Calculated properties

r2SCAN gives monoclinic Sr2AlGeBi (space group P2_1/m, monoclinic) a ⟨dNN⟩ for Bi of 2.878 Å.
WC gives a (100)-oriented triclinic LiCl2 surface (space group P-1, triclinic) (17.5 Å film) (remark: doubtful: it includes the strain energy of another functional's geometry) a γ_surf of 0.12 J/m².
optB88-vdW gives orthorhombic Hg2ZnS3 (space group Cmc2_1, orthorhombic) (remark: doubtful: it includes the strain energy of another functional's geometry) a ΔHf of -0.46 eV atom⁻¹.
LDA predicts that S substituting for N (site 1 of 2) in CoN2O2I (space group Pnma) (1 in 16) (remark: doubtful: it includes the strain energy of another functional's geometry) has a substitutional energy of 0.35 eV.
r2SCAN predicts that rhombohedral Cr2CoGaO6 (space group R3, rhombohedral) (remark: doubtful: the cell isn't fully relaxed) has a maximum local spin moment of 2.913 μB.
PBEsol gives the (11-20) surface of BaZnSn (space group P63/mmc) (9.3 Å film) an electron affinity χ of 3.07 eV.
vdW-DF2 predicts that the (10-11) surface of Cu2HfP2 (space group P-3m1) (8.6 Å film) has a calculated band gap Eg of 0.00 eV.
r2SCAN gives P-site S in triclinic BaIr8P4 (space group P-1, triclinic) (1 in 8) a substitutional energy of 1.28 eV.